Calculated properties

With GGA-PBEsol, we obtain for rhombohedral SrB2PtO6 (space group R-3, No. 148) an onset of the high-absorption region (α ≥ 10/μm) of 2.660 eV, an optical reflectivity at a wavelength of 589 nm of 18.10 %, a n(589 nm) of 2.481, an extinction coefficient at 589 nm of 0.000 and a n(193 nm) of 1.748. Calculations on orthorhombic MoW5Ta (space group Fmm2, No. 42) (-4.5% (001) biaxial strain) with GGA-PBEsol yield an average DOS within approximately ±0.2 eV of the Fermi level of 0.444 states/eV per atom, an E(ε) − E(0) of 118.8 meV/atom and a mean in-plane normal stress in the tension-positive convention of -28.86 GPa. With PET-MAD-S 1.6 (machine-learned potential), we obtain for tetragonal Ir3ZrY2 (space group P4/mmm, No. 123) a lowest zone-centre optic mode frequency (negative when imaginary) of 51.63 cm-1. Calculations on monoclinic Ni5Co (space group C2/m, No. 12) with MEAM (force field) yield a lowest zone-centre optic mode frequency (negative when imaginary) of 168.3 cm-1. With HSE06, we obtain for Sn6H18F2N2Pd (space group C2/m) a calculated minimum direct band gap of 3.692 eV. With r2SCAN+rVV10, we obtain for trigonal In2TaZr3C2 (space group P3m1, No. 156) an average DOS within approximately ±0.2 eV of the Fermi level of 0.333 states/eV per atom. Calculations on Ga4B3As7 (space group R3) with HSE06 yield a calculated E_gap of 1.81 eV. Calculations on tetragonal Ag5Y2Si2 (space group P4/mmm, No. 123) with r²SCAN yield a mean atomic volume of 19.4 Å³/atom.